Computed values

orthorhombic Ru-Pt compound Ru5Pt2 (Immm), (010) slab, 3.8 Å film; PET-MAD-S 1.6 (machine-learned potential); γ_surf 2.70 J/m^2
half-Heusler LiZnAs, (110) slab, 4.2 Å film; rev-vdW-DF2 (remark: doubtful: it includes the strain energy of another functional's geometry); γ_surf 0.59 J/m^2
rhombohedral Mn-Fe-Co compound Mn3Fe2Co2 (R-3m), (11-20) slab, 6.1 Å film; MACE-MPA-0 (machine-learned potential); γ_surf 2.68 J/m^2
trigonal potassium rhodium selenide KRhSe2 (P-3m1), (10-10) slab, 6.6 Å film; r²SCAN; γ_surf 0.57 J/m^2